1. tetragonal ordered ZnSe₀.₅Te₀.₅ (space group I4̄2d), (110) slab, film thickness 6.2 Å: r²SCAN+rVV10 surface energy 0.50 J m⁻²
2. tetragonal PbTiO₃ (space group P4mm), Ru_Ti, on 1 of 8 sublattice sites: r2SCAN meta-GGA (remark: doubtful) highest spin magnetic moment among all atomic sites 1.089 μ_B
3. Sc5Sb4S (space group I4/mmm): HSE06 hybrid DFT (remark: doubtful: it includes the strain energy of another functional's geometry) formation energy from the elements -1.27 eV per atom
4. trigonal Ta₃MoC₂ (space group P3m1), V_C⁰ (next to 3 Mo and 3 Ta), 24-atom supercell, referenced to the pure elements: PET-OMat-S (machine-learned potential) defect formation energy 2.07 eV
5. rhombohedral AuOCl (space group R3̄), H_O, on 1 of 12 sublattice sites: PBEsol+D3 (remark: doubtful: it includes the strain energy of another functional's geometry) substitution energy E_sub 1.05 eV
6. Y₂O₃, (001)-cut slab, thickness of about 13 Å, with substitution of the outermost Y by Lu: HSE06 hybrid DFT calculated band-gap energy 4.03 eV
7. hexagonal Zr₄C₂TeSe (space group P6̄m2), Hf_Zr (site 1 of 2), on 1 of 16 sublattice sites: HSE06 hybrid DFT density of states within about 0.4 eV of the Fermi energy 0.192 states/eV per atom
8. orthorhombic CaBiO₂I (space group Cmcm), (110) slab, film thickness 5.2 Å: HSE12 calculated band-gap energy 4.52 eV
9. tetragonal TaVSi (space group P4/nmm): HSE06 hybrid DFT calculated band-gap energy 0.00 eV
10. orthorhombic BeHg₂Te₃ (space group Cmc2₁): DFT (PBEsol) calculated band-gap energy 0.44 eV
11. orthorhombic BaPbVO₄ (space group Cmcm): DFT (PBEsol) formation energy from the elements -2.22 eV per atom
12. Cd3Zn2S3Se2 (space group Imm2), (100) surface, 6.0 Å film: HSE06 hybrid DFT calculated Eg^dir 2.387 eV
13. tetragonal SrMg₄ (space group I4/m), (110) slab, film thickness 10.2 Å: DFT (PBEsol) density of states within about 0.2 eV of the Fermi energy 0.770 states/eV per atom
14. monoclinic In₅P₃S₃ (space group Pm): r²SCANh calculated largest energy gap near the Fermi level 1.742 eV, calculated electronic gap between occupied and empty levels 1.742 eV
15. tetragonal RhAl₈ (space group I4/mmm), (100) slab, film thickness 8.4 Å: rev-vdW-DF2 E_vac − EF 4.12 eV
16. trigonal AgAl (space group P3m1), Zn_Al (site 1 of 3), 16.7% Zn-doped: HSEsol density of states within about 0.4 eV of the Fermi energy 0.248 states/eV per atom